DFT results

solid Ga2(tBu)4(CH5N2)2 (CH5N2 has SMILES CN[NH-]), molecular solid crystallizing in P21/c, primitive cell containing 4 formula units / rev-vdW-DF2 / average Ga-C bond distance: 2.033 Å / average Ga-N bond distance: 2.061 Å / closest intermolecular H···H contact: 2.04 Å / shortest intermolecular d(C···H): 2.83 Å / shortest intermolecular d(N···H): 2.77 Å
solid Ga(CH2SiMe3)3 (CH2SiMe3 has SMILES C[Si](C)(C)[CH2-]), molecular crystal, SG P-1, 2 f.u./primitive cell, hypothetical packing modeled on the In analog / rev-vdW-DF2 / average Ga-C bond distance: 1.990 Å / closest intermolecular H···H contact: 2.19 Å / shortest intermolecular d(C···H): 2.84 Å / shortest intermolecular d(Si···H): 3.42 Å / closest intermolecular Ga···Ga contact: 3.60 Å